Computed values

- ScCu4Ga3O8 [P2/m], neutral O vacancy (site 2 of 4), pure-element reservoirs, 32-atom supercell: DFT-PBEsol defect formation energy 4.64 eV
- orthorhombic perovskite barium titanate, neutral Ba vacancy, pure-element reservoirs, 30-atom supercell: DFT-r2SCAN defect formation energy 9.96 eV
- PtSeTe [P3m1], neutral antisite Te on the Pt sublattice (site 5 of 5), pure-element reservoirs, 45-atom supercell: HSE06+D3(BJ) (remark: doubtful: it includes the strain energy of another functional's geometry) defect formation energy 1.57 eV
- Cd3SnSe4 [P4/mmm], neutral Se vacancy (next to 2 Cd and 4 Sn), 32-atom cell, from the pure elements: PET-MAD-S 1.6 (machine-learned potential) defect formation energy 1.85 eV
- InGa3P2As2 [P3m1], neutral As vacancy (next to 4 Ga), 32-atom cell, from the pure elements: PET-OMat-S (machine-learned potential) defect formation energy 2.92 eV
- TiPdGe [P-6m2], neutral Ge vacancy, pure-element reservoirs, 36-atom supercell: DFT-PBEsol defect formation energy 2.95 eV
- Pb7SnS4Se4 [P2/m], neutral Se-on-S antisite (site 2 of 3), 32-atom cell, from the pure elements: DFT-HSE06 (remark: doubtful: it includes the strain energy of another functional's geometry) defect formation energy -0.15 eV
- MgInBi [F-43m], neutral Mg self-interstitial, pure-element reservoirs, 24-atom supercell: DFT-r2SCAN (remark: doubtful) defect formation energy 0.38 eV
- Cu8P [I4/mmm], neutral Cu vacancy (next to 11 Cu and 1 P), P-rich limit, 27-atom supercell: DFT-PBEsol defect formation energy 1.09 eV
- InGa2Al4P7 [Imm2], neutral Ga vacancy (site 1 of 2), 28-atom cell, from the pure elements: DFT-HSE06 (remark: doubtful: it includes the strain energy of another functional's geometry) defect formation energy 3.74 eV
- TiPt3Si6 [P3m1], neutral Pt self-interstitial, pure-element reservoirs, 30-atom supercell: DFT-r2SCAN defect formation energy -0.47 eV
- ordered YTe0.5S0.5 [P63/mmc], neutral Te self-interstitial, pure-element reservoirs, 32-atom supercell: PET-OMat-S (machine-learned potential) defect formation energy 3.63 eV
- RaB2PbO6 [R-3], neutral Cu interstitial, 30-atom cell, from the pure elements: DFT-HSE06 (remark: doubtful: it includes the strain energy of another functional's geometry) defect formation energy 1.85 eV
- In4Al3P2As5 [Cm], neutral Al vacancy (next to 1 As and 3 P), pure-element reservoirs, 56-atom supercell: PET-OMat-S (machine-learned potential) defect formation energy 3.17 eV
- C15 ZrCo2 [Fd-3m], neutral Co vacancy, Co-rich limit, 24-atom supercell: DFT-r2SCAN defect formation energy 2.21 eV
- IrCu2Al3 [P4/mmm], neutral N interstitial defect, pure-element reservoirs, 24-atom supercell: r2SCAN+SOC defect formation energy 0.80 eV